Calculated properties

* LuNi4Au [F-43m]: MACE-MPA-0 (machine-learned potential) (remark: without LO-TO splitting) highest Γ-point phonon frequency 273 cm-1
* BeGePAs [I212121]: DFT-HSE06 calculated bandgap 1.42 eV
* LiZnPSe4 [I-4]: DFT (LDA) calculated smallest valence-to-conduction band gap at the same k-point 1.899 eV
* RhNiSb [P4/nmm]: PET-OMat-S (machine-learned potential) Hill-averaged shear modulus G$_{H}$ 36.63 GPa, aggregate Young's modulus Y (VRH) 102.1 GPa, elastic stiffness constant C$_{11}$ 192.1 GPa, elastic stiffness constant C$_{12}$ 164.9 GPa, elastic stiffness constant C$_{13}$ 116.5 GPa, elastic stiffness constant C$_{33}$ 271.4 GPa
* Al$_{6}$N$_{2}$P$_{2}$SbAs [P1]: PET-OMAD-S (machine-learned potential) bulk modulus B$_{0}$ 94 GPa
* ordered In$_{0.2}$Ga$_{0.4}$Al$_{0.4}$P$_{0.6}$Sb$_{0.4}$ [Cm]: r2SCAN+D3(BJ) electron band mass 0.40 m_e
* Sc$_{3}$N$_{2}$ [P$\bar{3}$m1], +0.5% isotropic strain within the (0001) plane: WC DOS within ~0.2 eV of E$_{F}$ 0.319 states/eV per atom
* Cs2NaTaTe2Se2 [C2]: DFT-r2SCAN electron band mass 0.86 m_e